First-principles data

- Pd₂Te₃ (R3̄c, #167), Br atom occupying a Te lattice site (BrTe), 1 in 18: hybrid DFT (HSE06) substitutional energy 0.11 eV
- Rh2Al5 (P63/mmc), Ge substituting for Al (next to 6 Al and 6 Rh), 1 in 20: mBEEF substitutional energy 1.56 eV
- Al₁₆Ir₇Ti₆ (Fm3̄m, #225), vanadium atom occupying a Ti lattice site, 1 in 6: DFT (r2SCAN) substitutional energy 0.61 eV
- BaRu4Sb12 (Im-3), Pt substituting for Ru, 1 in 8: optPBE-vdW (remark: doubtful: it includes the strain energy of another functional's geometry) substitutional energy -1.36 eV
- AlBCu₂Se₄ (I4̄, #82), Ge atom occupying a B lattice site (GeB), 1 in 4: PET-OMat-S (machine-learned potential) substitutional energy 0.30 eV
- MgNiIn5 (P4/mmm), Ca substituting for Mg, 1 in 4: hybrid DFT (HSE06) substitutional energy -1.34 eV
- Hf4InGaN2 (P-6m2), S substituting for N, 1 in 8: hybrid DFT (HSE06) (remark: doubtful) substitutional energy 1.97 eV
- CuPt₆W (P4/mmm, #123), Ni atom occupying a Cu lattice site (NiCu), 1 in 4: r2SCAN+rVV10 substitutional energy 0.26 eV
- zirconium diboride (P3̄m1, #164), Y atom occupying a Zr lattice site (YZr), 1 in 18: DFT (r2SCAN) substitutional energy 1.22 eV
- AuBiOS (Cmme), Si substituting for Bi, 1 in 8: hybrid DFT (HSE06) substitutional energy -0.62 eV
- K₃NaSn₂Zn₂ (Pm, #6), Cs atom occupying a K lattice site (CsK) (site 3 of 3), 1 in 12: r2SCAN+rVV10 substitutional energy 0.01 eV
- SnYZn (P6₃/mmc, #194), In atom occupying a Sn lattice site (InSn), 1 in 12: DFT (PBEsol) (remark: doubtful) substitutional energy 0.45 eV